r²SCAN gives tetragonal CaAgF4 in I41/a, #88 a mean atomic volume of 13.7 Å3/atom.
PET-MAD-S 1.6 (machine-learned potential) predicts that Pt substituting for Zr in a sheet of HfZrSnSe6 (1 in 4) has an energy of substitution of 3.58 eV.
HSE gives orthorhombic CaPtH4 in Immm, #71 a calculated band gap of 1.85 eV.
GGA-PBEsol gives a slab model of the (100) surface of ordered Hg0.5Zn0.5S (about 10 Å thick (on the ordered crystal's own axes)) a conduction band minimum below the vacuum level of 4.54 eV.
GAM predicts that a slab model of the (100) surface of WCo2Ni (about 9 Å thick ({110} on the underlying tetragonal axes), with Pt for the outermost Co) has a WF of 5.02 eV.
DD-r2SCANH predicts that AlSiP in P3m1 has a calculated max. energy gap near E_F of 1.788 eV and a calculated HOMO-LUMO gap of 1.788 eV.
SG4 predicts that monoclinic NiPtBi3 in P21/m, #11 has a mean atomic volume of 22.6 Å3/atom.
r2SCAN+rVV10 predicts that the (110) surface of MnFe4Ni5 in P4/m (11.7 Å film) has a net magnetization of 1.93 μ_B/atom.